Computed values

B20 PtAl (P2$_1$3, No. 198), +2.4% uniaxial strain along [111]
functional: DFT-r2SCAN
electronic density of states near the Fermi level (within about 0.2 eV): 0.197 states/eV per atom
energy difference ΔE with respect to the unstrained lattice: 5.398 meV atom⁻¹
uniaxial stress (+ tensile, − compressive): 4.863 GPa

CaCdSn (P6$_3$mc, No. 186), on the lattice of SrCdSn
functional: DFT (LDA)
electronic density of states near the Fermi level (within about 0.2 eV): 0.138 states/eV per atom

Ca$_4$Cu (Pm$\bar{3}$m, No. 221)
functional: DFT (LDA)
electronic density of states near the Fermi level (within about 0.2 eV): 0.998 states/eV per atom

SrTa$_2$Pt$_2$ (I4/mmm, No. 139)
functional: MS1
electronic density of states near the Fermi level (within about 0.2 eV): 0.644 states/eV per atom

Ta$_4$SiC$_2$As (P$\bar{6}$m2, No. 187)
functional: DFT-HSE06
electronic density of states near the Fermi level (within about 0.2 eV): 0.185 states/eV per atom

V3N2 (R-3c), on the lattice of Nb3N2
functional: DFT (LDA)
electronic density of states near the Fermi level (within about 0.2 eV): 0.973 states/eV per atom

Hf$_2$RhCu$_3$ (P4mm, No. 99)
functional: r2SCAN-L
electronic density of states near the Fermi level (within about 0.2 eV): 0.496 states/eV per atom

MoRu$_7$ (P$\bar{6}$m2, No. 187)
functional: DFT-PBEsol
electronic density of states near the Fermi level (within about 0.2 eV): 0.861 states/eV per atom
Voigt–Reuss–Hill shear modulus: 193.0 GPa
Hill-averaged Young's modulus: 485.8 GPa
c$_{11}$: 587.4 GPa
c$_{12}$: 216.5 GPa
c$_{13}$: 186.2 GPa

Fr$_2$CsAgF$_6$ (Fm$\bar{3}$m, No. 225)
functional: DFT-PBEsol
electronic density of states near the Fermi level (within about 0.2 eV): 0.871 states/eV per atom

In$_5$Sn (Cmmm, No. 65)
functional: SOGGA
remark: doubtful
electronic density of states near the Fermi level (within about 0.2 eV): 0.420 states/eV per atom

Hf2S (P63/mmc), +2.4% biaxial strain in the (10-10) plane
functional: HSE12s+SOC
remark: doubtful
electronic density of states near the Fermi level (within about 0.2 eV): 0.427 states/eV per atom

YAg$_5$ (F$\bar{4}$3m, No. 216)
functional: PBEsol+U
electronic density of states near the Fermi level (within about 0.2 eV): 0.549 states/eV per atom

MoAs2 (C2/m), at 10 GPa
functional: DFT-HSE06
electronic density of states near the Fermi level (within about 0.2 eV): 0.171 states/eV per atom

LaAuSn (P6$_3$mc, No. 186), +1% biaxial strain in the (0001) plane
functional: DFT-HSE06
remark: doubtful: the average over energy may be far from the value at the Fermi level itself, and can even change the other way
electronic density of states near the Fermi level (within about 0.2 eV): 0.188 states/eV per atom

V$_3$Zn (Pm$\bar{3}$n, No. 223)
functional: DFT-HSE06
electronic density of states near the Fermi level (within about 0.2 eV): 1.077 states/eV per atom
c$_{11}$: 174.6 GPa
c$_{12}$: 185.1 GPa
c$_{44}$: -20.02 GPa

YPtAu$_2$ (I4/mmm, No. 139)
functional: rev-vdW-DF2
electronic density of states near the Fermi level (within about 0.2 eV): 0.359 states/eV per atom
avg. Fermi velocity v$_F$: 6.235 10⁵ m/s

Mg$_3$Co$_2$Ga (P4/mmm, No. 123)
functional: PBEsol+SOC
remark: doubtful: the run may have ended in a false, metastable or unconverged electronic or spin state
electronic density of states near the Fermi level (within about 0.2 eV): 1.335 states/eV per atom
maximum local spin moment: 0.009 Bohr magnetons

TaPd$_2$ (Immm, No. 71), -2.25% biaxial strain in the (100) plane
functional: r2SCAN+rVV10
electronic density of states near the Fermi level (within about 0.2 eV): 0.534 states/eV per atom
avg. Fermi velocity v$_F$: 5.090 10⁵ m/s
energy difference ΔE with respect to the unstrained lattice: 14.65 meV atom⁻¹
⟨σ$_∥$⟩ (tension positive): -6.088 GPa

Y$_2$Pt$_6$B (Fm$\bar{3}$m, No. 225), on the lattice of Y2Ni6B
functional: DFT-PBEsol
electronic density of states near the Fermi level (within about 0.2 eV): 0.656 states/eV per atom

RhPt$_2$Sn$_2$ (P$\bar{3}$m1, No. 164)
functional: LDA (VWN)
electronic density of states near the Fermi level (within about 0.2 eV): 0.579 states/eV per atom

AlGa (R$\bar{3}$m, No. 166)
functional: DFT-HSE06
electronic density of states near the Fermi level (within about 0.2 eV): 0.336 states/eV per atom
avg. Fermi velocity v$_F$: 16.16 10⁵ m/s

YW2Si2C (P4/mmm)
functional: DFT-PBEsol
electronic density of states near the Fermi level (within about 0.2 eV): 0.425 states/eV per atom
Voigt–Reuss–Hill shear modulus: 97.71 GPa
Hill-averaged Young's modulus: 252.3 GPa
c$_{11}$: 469.6 GPa
c$_{12}$: 80.23 GPa
c$_{13}$: 104.1 GPa

Ta$_2$AuSi (P4/mmm, No. 123)
functional: DFT-r2SCAN
electronic density of states near the Fermi level (within about 0.2 eV): 0.468 states/eV per atom
avg. Fermi velocity v$_F$: 4.798 10⁵ m/s
orientationally averaged unscreened plasma frequency: 4.641 eV
in-plane Drude plasma frequency: 4.994 eV
bulk resistivity × MFP, directional mean: 13.33 10⁻¹⁶ Ω m²
in-plane ρλ product: 11.63 10⁻¹⁶ Ω m²

Na$_2$PtO$_2$ (P$\bar{3}$m1, No. 164), on the lattice of Na2NiO2
functional: PBEsol+SOC
electronic density of states near the Fermi level (within about 0.2 eV): 0.786 states/eV per atom

Y$_5$SbP$_4$ (Immm, No. 71), +4.5% shear strain between [010] and [001]
functional: DFT-PBEsol
electronic density of states near the Fermi level (within about 0.2 eV): 0.146 states/eV per atom
energy difference ΔE with respect to the unstrained lattice: 5.395 meV atom⁻¹
τ: 1.650 GPa

Zr2AuCu (Cmmm)
functional: DFT-PBEsol
electronic density of states near the Fermi level (within about 0.2 eV): 1.001 states/eV per atom
avg. Fermi velocity v$_F$: 4.946 10⁵ m/s
orientationally averaged unscreened plasma frequency: 6.641 eV
bulk resistivity × MFP, directional mean: 6.444 10⁻¹⁶ Ω m²

Au$_2$Cu$_3$In (P$\bar{6}$2m, No. 189)
functional: DFT-HSE06
electronic density of states near the Fermi level (within about 0.2 eV): 0.275 states/eV per atom

Sr$_2$Ag$_2$SiGe (P4mm, No. 99)
functional: mBEEF
electronic density of states near the Fermi level (within about 0.2 eV): 0.534 states/eV per atom

Nb$_2$Cr$_3$Mo (R$\bar{3}$m, No. 166), +1% biaxial strain in the (0001) plane
functional: AM05
electronic density of states near the Fermi level (within about 0.2 eV): 1.240 states/eV per atom

La2RuPd (P4/mmm)
functional: DFT-r2SCAN
electronic density of states near the Fermi level (within about 0.2 eV): 0.286 states/eV per atom
orientationally averaged unscreened plasma frequency: 3.300 eV
in-plane Drude plasma frequency: 3.225 eV
Drude ħω_p (c-axis component): 3.446 eV
bulk resistivity × MFP, directional mean: 30.02 10⁻¹⁶ Ω m²
in-plane ρλ product: 31.61 10⁻¹⁶ Ω m²

Pb$_2$MgCrO$_6$ (I4/m, No. 87)
functional: PBEsol+U
electronic density of states near the Fermi level (within about 0.2 eV): 0.111 states/eV per atom

YAgSi (P6$_3$mc, No. 186), on the lattice of YAgGe
functional: DFT-HSE06
electronic density of states near the Fermi level (within about 0.2 eV): 0.099 states/eV per atom